Formula  Space group  Case  Method  Remark  Result
SnPb3S3Se  Pmmm, #47  -  r²SCAN  -  average volume per atom 26.9 A^3/atom
MoAu3  P63/mmc, #194  -  HSEsol+SOC  -  N(E) within ~0.2 eV of EF 0.596 states/eV per atom
post-perovskite MgGeO3  Cmcm  +1.5% uniaxial strain along [010]  PET-OMat-S (machine-learned potential)  -  energy relative to the unstrained structure 1.917 meV atom⁻¹; uniaxial normal stress (compression negative) 4.345 GPa
PtAg3  P4/mmm  -  BEEF-vdW  -  average volume per atom 17.7 A^3/atom
HfRu2P2  I4/mmm, #139  -  PBEsol  -  formation energy -0.86 eV atom⁻¹
Ba4LiZn  P4/mmm, #123  -  PBEsol  -  elastic stiffness c33 17.88 GPa; elastic stiffness c44 10.17 GPa; VRH Poisson's ratio 0.197; isotropic aggregate VP 2.464 km s⁻¹; polycrystalline shear wave velocity 1.514 km s⁻¹; elastic-constant Debye temperature TD 142.4 K
HfScIn  P4/nmm, #129  -  HSE06  -  N(E) within ~0.2 eV of EF 0.656 states/eV per atom
Ca2AlTaO6  R-3, #148  -  PBEsol  -  electron effective mass m* 1.24 mₑ
ZnHgWO4  Cc, #9  -  PBEsol  -  static dielectric constant 16.9
VSeTe  P3m1, #156  -  r2SCAN+rVV10  -  minimum optical phonon frequency ω_min at the Γ point (imaginary modes negative) 93.21 cm⁻¹
HfTiWC2  R3m, #160  -  PBEsol+DMFT  -  highest long-lived on-site d-electron moment in the paramagnetic (PM) phase 0.075 Bohr magnetons; largest instantaneous d-shell magnetic moment 1.513 Bohr magnetons; quasiparticle mass enhancement 1/Z 1.029
Zn4S2SeTe  I-42m, #121  -  PBEsol  doubtful  average electronic part of the relative permittivity 7.261; n_avg (long-wavelength limit, mean over directions) 2.695